formula, space group, case, theory, remark, net moment [μB/atom]
Rh4Co, #12, -, DFT-PBEsol, -, 0.37
(010)-oriented TiVO4 surface, #44, 9.4 Å film, DFT-PBEsol, -, 0.15
(110)-oriented FeRh2Al3 surface, #123, 4.1 Å film, DFT-PBEsol, -, 0.38
CoNi2, C2/c, "(010) surface, 11.0 Å film", DFT-PBEsol, -, 1.04
CoPdNi4, #99, -, r2SCAN+rVV10, -, 0.86
(10-11)-oriented IrCo surface, #164, 4.4 Å film, DFT-PBEsol, -, 0.89
(100)-oriented BaSrCrO4 surface, #11, 11.1 Å film, HSEsol, -, 0.29
(110)-oriented Mn5Fe2Ni3 surface, #123, 4.0 Å film, DFT-PBEsol, -, 2.64
(110)-oriented RhPtNiGa surface, #216, 8.4 Å film, DFT-HSE06, "doubtful: the cells may be in different spin or electronic states, so their differences needn't come from the stated change", 0.47
(10-10)-oriented Co2Ag surface, #164, 9.1 Å film, DFT (LDA), -, 1.10
(100)-oriented Na3CrO4 surface, #121, 5.0 Å film, DFT-HSE06, -, 0.12
SrCuCrAs2, #119, -, DFT-PBEsol, -, 0.59
(100)-oriented Cs4RhO4 surface, #87, 17.2 Å film, DFT-r2SCAN, not the ground state, 0.33
ordered AgFeRh4Al1.5Ga0.5, #139, -, MS1, -, 0.59
Sc2Co3Cu2Au2, Fmm2, -, DFT (LDA), -, 0.34
LiMn2Rh3, P4/mmm, -, optB88-vdW, -, 1.18
Sc2MnRh3, Cmmm, "(100) surface, 4.4 Å film", DFT-r2SCAN, -, 0.77
cerium dicarbide, -, "(110)-oriented film, about 10 Å thick, with Ca for the outermost Ce", vdW-DF2, -, 0.09
Fe2P2O7, -, "(010) film, about 12 Å thick, with Cr for the outermost Fe", HISS, -, 0.73
Co3Pt4Ni2, C2/m, "(100) surface, 7.8 Å film", DFT-r2SCAN, -, 1.07
copper tungstate, #14, -, N12, not the ground state, 0.15
Co4PdNi, Amm2, -, AM05, -, 1.27
strontium iron niobate, #14, -, DFT-r2SCAN, not the ground state, 0.50
CoNi2Al2, -, "(001) film, about 7 Å thick (on the ordered crystal's own axes), with Ag for the outermost Ni", HSE12s, -, 0.27
Y3IrO7, Cmcm, -, DFT-PBEsol, -, 0.16
RuIr4Co3, P4/mmm, "(110) surface, 7.5 Å film", DFT-r2SCAN, doubtful, 0.96
Nb5Co5RuPt, #44, -, HISS, -, 0.71
(11-20)-oriented Ti2CoAl surface, #160, 8.5 Å film, DFT (LDA), -, 0.01
(010)-oriented GdO2 surface, #12, 7.8 Å film, rMS-RPBEl, -, 2.33
RhPtPd4, -, "(001) film, about 13 Å thick (on the ordered crystal's own axes), with Ag for the outermost Pd", HSE12s, -, 0.60
PuRu, Pm-3m, "(110) surface, 11.7 Å film", DFT (LDA), doubtful, 2.14
(110)-oriented Hf2FeCu surface, #225, 6.7 Å film, DFT-PBEsol, -, 0.00